{"compound": "FeRh7Be4Al4", "space_group": "P-43m", "method": "r2SCAN meta-GGA", "density [g/cm^3]": 7.97, "energy relative to the most stable decomposition products [meV per atom]": 80, "cohesion energy [eV/atom]": 5.32, "D(E_F) [per eV per atom]": 0.31}
{"compound": "triclinic Ti₉Fe₂₁O₄₀", "space_group": "P1, triclinic", "method": "r2SCAN+U", "largest atom-resolved magnetic moment [Bohr magnetons]": 3.92, "μ_0M [T]": 1.14, "E(lowest non-FM order) − E(FM) [meV per magnetic atom]": -24}
{"compound": "orthorhombic GaTi₂Si", "space_group": "Pmc2₁, orthorhombic", "method": "r2SCAN meta-GGA", "ΔH_f [eV/atom]": -0.64}
{"compound": "AlFe₂B₂ MAB phase", "method": "r2SCAN meta-GGA", "density [g/cm^3]": 5.88, "energy relative to the most stable decomposition products [meV per atom]": 5, "cohesion energy [eV/atom]": 5.37, "D(E_F) [per eV per atom]": 0.13}
{"compound": "tetragonal PbPdNd₂", "space_group": "I4/mcm, tetragonal", "method": "r2SCAN meta-GGA", "remark": "4f moments left out", "largest atom-resolved magnetic moment [Bohr magnetons]": 0.10, "μ_0M [T]": 0.08, "absolute spin polarisation at the Fermi level [%]": 2}
{"compound": "hexagonal Hf₂NiGeTe₅", "space_group": "P6₃/mmc, hexagonal", "method": "r2SCAN+rVV10", "ΔH_f [eV/atom]": -0.38}
{"compound": "ZnCrO3", "space_group": "P-1", "method": "r2SCAN+U", "bulk modulus K [GPa]": 177}
{"compound": "triclinic La₃As₄", "space_group": "P1̄, triclinic", "method": "r2SCAN+rVV10", "density [g/cm^3]": 5.96, "energy relative to the most stable decomposition products [meV per atom]": 41, "cohesion energy [eV/atom]": 5.11, "D(E_F) [per eV per atom]": 0.03}
{"compound": "PrEuTiO4", "space_group": "P-1", "method": "r2SCAN+U", "cell volume per atom [Å³ per atom]": 14.1}
{"compound": "monoclinic GeSbSe₄", "space_group": "Cm, monoclinic", "method": "r2SCAN+rVV10", "density [g/cm^3]": 4.98, "energy relative to the most stable decomposition products [meV per atom]": 26, "cohesion energy [eV/atom]": 3.19}
{"compound": "trigonal Cr₃SrK₄O₁₂", "space_group": "P3̄, trigonal", "method": "HSE06 hybrid DFT", "ΔH_f [eV/atom]": -1.96}
{"compound": "UNb3", "space_group": "P21/m", "method": "r2SCAN meta-GGA", "remark": "the magnetic order is undecided", "largest atom-resolved magnetic moment [Bohr magnetons]": 0.52, "μ_0M [T]": 0.02, "absolute spin polarisation at the Fermi level [%]": 1, "E(lowest non-FM order) − E(FM) [meV per magnetic atom]": 0.0}
{"compound": "orthorhombic TiHf₂O₅", "space_group": "Pca2₁, orthorhombic", "method": "r2SCAN+U", "density [g/cm^3]": 8.58, "energy relative to the most stable decomposition products [meV per atom]": 62}
{"compound": "monoclinic Ga₂Be₄Ge₃SiN₁₀", "space_group": "C2, monoclinic", "method": "r2SCANh", "cell volume per atom [Å³ per atom]": 9.4}
{"compound": "orthorhombic Fe₂NiO₄", "space_group": "Imma, orthorhombic", "method": "r2SCAN+U", "cell volume per atom [Å³ per atom]": 10.5}
{"compound": "PdBe", "space_group": "P213", "system": "(211) surface", "method": "r2SCAN meta-GGA", "surface formation energy [J/m²]": 1.76}
{"compound": "Mo3In", "space_group": "Pm-3n", "method": "r2SCAN meta-GGA", "total magnetic moment per atom [μB/atom]": 0.00}
{"compound": "Cu2RuO6", "space_group": "P1", "method": "r2SCAN meta-GGA", "density [g/cm^3]": 5.14, "energy relative to the most stable decomposition products [meV per atom]": 64, "cohesion energy [eV/atom]": 4.16, "D(E_F) [per eV per atom]": 0.26}
{"compound": "tetragonal MnCeCsCl₇", "space_group": "P4₂/mmc, tetragonal", "method": "r2SCAN+U", "energy of the lowest non-altermagnetic order relative to the lowest altermagnetic order [meV per magnetic atom]": -0.7}
{"compound": "tetragonal Fe₄CrSiB₂", "space_group": "I4/mcm, tetragonal", "method": "r2SCAN meta-GGA", "density [g/cm^3]": 6.83, "cohesion energy [eV/atom]": 5.11, "D(E_F) [per eV per atom]": 0.579}
{"compound": "monoclinic WBa₂PN₅", "space_group": "P2₁, monoclinic", "method": "r2SCAN meta-GGA", "calculated bandgap energy [eV]": 2.82}
{"compound": "orthorhombic PbNaCs₄NS₃", "space_group": "Cmcm, orthorhombic", "method": "r2SCAN meta-GGA", "calculated bandgap energy [eV]": 0.00}
{"compound": "Li3In2Se4F", "space_group": "I-4m2", "method": "r2SCAN meta-GGA", "density [g/cm^3]": 4.39, "energy relative to the most stable decomposition products [meV per atom]": 72, "cohesion energy [eV/atom]": 3.46}
{"compound": "orthorhombic Mn₇C", "space_group": "Pmm2, orthorhombic", "method": "r2SCAN meta-GGA", "calculated bandgap energy [eV]": 0.00}
{"compound": "orthorhombic FeLi₂P₄O₁₂", "space_group": "Pmna, orthorhombic", "method": "HSE06 hybrid DFT", "remark": "the magnetic order is undecided", "total magnetic moment per atom [μB/atom]": 0.00}
{"compound": "RuTaO5", "space_group": "P-1", "method": "r2SCAN+rVV10", "total magnetic moment per atom [μB/atom]": 0.00}
{"compound": "monoclinic VO₂F", "space_group": "Cc, monoclinic", "method": "r2SCAN meta-GGA", "cell volume per atom [Å³ per atom]": 12.2}
{"compound": "monoclinic PmP₂O₆Br", "space_group": "P2₁, monoclinic", "method": "r2SCAN+rVV10", "cell volume per atom [Å³ per atom]": 15.4}
{"compound": "Nb3C3Sb", "space_group": "Cm", "method": "r2SCAN meta-GGA", "ΔH_f [eV/atom]": -0.08}
{"compound": "tetragonal GaSbO₄", "space_group": "I4₁md, tetragonal", "method": "r2SCAN+rVV10", "cell volume per atom [Å³ per atom]": 10.7}
{"compound": "3C-AlN", "method": "r2SCAN meta-GGA", "ΔH_f [eV/atom]": -1.61, "experimental value": "AlN (hexagonal, P63mc): formation enthalpy -318.2 kJ/mol"}
{"compound": "monoclinic Y₃Gd₂CaKO₅Cl₆", "space_group": "Cm, monoclinic", "method": "r2SCAN meta-GGA", "density [g/cm^3]": 3.80, "cohesion energy [eV/atom]": 5.60}